r2SCAN predicts that Co8H (R-3m) has a magnetic moment per atom of 0.00 Bohr magnetons per atom.